Calculated properties

Crystal	Case	Functional	Remark	Core-level Ir 4f7/2 binding energy (from the Fermi level, calibrated to one measured line) [eV]	Core-level Ir 4f7/2 binding-energy shift (relative to the substrate's own line) [eV]
adsorbate-free Ir(111)	surface Ir atom (bonded to 9 Ir, and to N of the adsorbate; 0.1 Å above the adsorbate-free surface's top heavy atom; one of 2 alike) beside the adsorbed product of the step SiMe3* → SiMe2* + Me* (earlier: SiMe3(NMe2) dissociates at its bond to NMe2), coverage 0.98 × 10¹⁴ cm⁻²	RPBE ΔSCF on r2SCAN+rVV10 geometries	its lab check passed, but had no case like this; the product may have lower forms	60.57	-0.24